Simulation summary

Formula  Space group  System  Functional  Remark  Result
Y₆MnAs₂  P31m  P_As, 1/6 substitution  DFT (PBEsol)  -  electronic DOS in a window of about ±0.4 eV centered on the Fermi energy 0.945 states/eV per atom; spin polarization near the Fermi level -3.90 %; net spin magnetisation per cell 0.382 μB; maximum spin magnetic moment on a single atom 2.049 μB
Pt7Cu  Fm-3m  Zr substituting for Cu, 1 in 4  r2SCAN meta-GGA  doubtful  electronic DOS in a window of about ±0.4 eV centered on the Fermi energy 1.035 states/eV per atom
RhPtSi  F4̄3m  Au_Pt, 1/8 substitution  optB88-vdW  -  electronic DOS in a window of about ±0.4 eV centered on the Fermi energy 0.313 states/eV per atom
CaLaAuGe  F4̄3m  Geᵢ[0], 32-atom simulation cell  DFT (PBEsol)  -  electronic DOS in a window of about ±0.4 eV centered on the Fermi energy 0.402 states/eV per atom
Mn₂Co₄AlGe  R3̄m  Cd_Mn, 1/8 substitution  DFT (PBEsol)  -  electronic DOS in a window of about ±0.4 eV centered on the Fermi energy 0.583 states/eV per atom; spin polarization near the Fermi level 54.05 %; net spin magnetisation per cell 31.07 μB; maximum spin magnetic moment on a single atom 2.810 μB
W3MoGe2Si6  Pm  neutral Si vacancy (next to 2 Ge, 3 Si and 5 W), 24-atom cell  rev-vdW-DF2  -  electronic DOS in a window of about ±0.4 eV centered on the Fermi energy 0.364 states/eV per atom
rock-salt InTe  -  Sb_In, 12.5% Sb substitution  WC  doubtful: the k-mesh, or the interpolation on it, may be too coarse  electronic DOS in a window of about ±0.4 eV centered on the Fermi energy 0.459 states/eV per atom
Mn₅B₃  Fmmm  V_B[0] (10-fold site), 32-atom simulation cell  DFT (PBEsol)  doubtful: it relaxed to a cell whose proportions differ from the given one's by over 8%  electronic DOS in a window of about ±0.4 eV centered on the Fermi energy 0.937 states/eV per atom; spin polarization near the Fermi level 37.64 %; net spin magnetisation per cell 24.02 μB; maximum spin magnetic moment on a single atom 1.333 μB
HfTi5C3  C2/m  -  DFT (PBEsol)  -  electronic DOS in a window of about ±0.4 eV centered on the Fermi energy 0.678 states/eV per atom
Mg₄Au₂Sn  R3̄m  -  PBEsol+D3(BJ)  -  electronic DOS in a window of about ±0.4 eV centered on the Fermi energy 0.333 states/eV per atom
Sc₂Fe₃Al  P6₃/mmc  Y_Sc, 1/12 substitution  r2SCAN meta-GGA  -  electronic DOS in a window of about ±0.4 eV centered on the Fermi energy 0.860 states/eV per atom; spin polarization near the Fermi level -38.67 %; net spin magnetisation per cell 29.19 μB; maximum spin magnetic moment on a single atom 2.413 μB
BaCaLa₂Rh  P4/mmm  V_Ba[0], 30-atom simulation cell  HSE06 hybrid DFT  -  electronic DOS in a window of about ±0.4 eV centered on the Fermi energy 0.815 states/eV per atom
CuIn₂Bi₂  C2/c  Inᵢ[0], 30-atom simulation cell  HLE17  -  electronic DOS in a window of about ±0.4 eV centered on the Fermi energy 0.413 states/eV per atom
ScPt₆In  P4/mmm  Ge_In, 1/4 substitution  MS-PBEl  -  electronic DOS in a window of about ±0.4 eV centered on the Fermi energy 0.558 states/eV per atom
hP16-WB3  P63/mmc  N substituting for B, 1 in 36  r2SCAN meta-GGA  -  electronic DOS in a window of about ±0.4 eV centered on the Fermi energy 0.162 states/eV per atom
RuCuAl4  I4/mmm  -  DFT (PBEsol)  -  electronic DOS in a window of about ±0.4 eV centered on the Fermi energy 0.467 states/eV per atom
Ti₈C₅  R3̄m  Gd_Ti (3-fold site), 1/16 substitution  BEEF-vdW  -  electronic DOS in a window of about ±0.4 eV centered on the Fermi energy 0.591 states/eV per atom; spin polarization near the Fermi level -2.53 %; net spin magnetisation per cell 7.308 μB; maximum spin magnetic moment on a single atom 6.836 μB
TaNbC₂  R3m  -  HSE06 hybrid DFT  -  electronic DOS in a window of about ±0.4 eV centered on the Fermi energy 0.273 states/eV per atom
Fe₆Si  R3̄m  Cr_Fe (next to 8 Fe), 1/24 substitution  r2SCAN meta-GGA  doubtful  electronic DOS in a window of about ±0.4 eV centered on the Fermi energy 0.627 states/eV per atom; spin polarization near the Fermi level -35.15 %; net spin magnetisation per cell 53.62 μB; maximum spin magnetic moment on a single atom 2.710 μB
MgY3Ni8  Cm  -  BEEF-vdW  -  electronic DOS in a window of about ±0.4 eV centered on the Fermi energy 0.789 states/eV per atom
AuCu₆Sn₅  P6̄m2  -  r2SCAN meta-GGA  -  electronic DOS in a window of about ±0.4 eV centered on the Fermi energy 0.353 states/eV per atom
Co₉B₂Ge₄  I4̄2m  Oᵢ[0], 30-atom simulation cell  HSE06 hybrid DFT  -  electronic DOS in a window of about ±0.4 eV centered on the Fermi energy 0.171 states/eV per atom; spin polarization near the Fermi level 11.81 %; net spin magnetisation per cell 20.16 μB; maximum spin magnetic moment on a single atom 1.522 μB
Ge₇Si₃C₄  Cm  V_C[0] (site 3 of 4), 42-atom simulation cell  DFT (PBEsol)  -  electronic DOS in a window of about ±0.4 eV centered on the Fermi energy 0.240 states/eV per atom
Rh₇Co₂  P3̄1m  V_Co[0], 27-atom simulation cell  HSEsol  not the ground state  electronic DOS in a window of about ±0.4 eV centered on the Fermi energy 0.773 states/eV per atom; spin polarization near the Fermi level -11.48 %; net spin magnetisation per cell 26.09 μB; maximum spin magnetic moment on a single atom 2.477 μB